Task: estimate the MS2 result for Cs3LuBr6 (Fm-3m, No. 225).
Answer: calculated VBM–CBM gap 4.79 eV